Compound, Symmetry, Functional, Calculated smallest direct gap [eV]
Li2RaSnSe4, I-42m, hybrid DFT (HSE06), 2.751